LaFeSi$_3$ (space group I4mm, no. 107), ε_[110] = -3%, uniaxial by vdW-DF -> calculated band gap E$_g$ 0.00 eV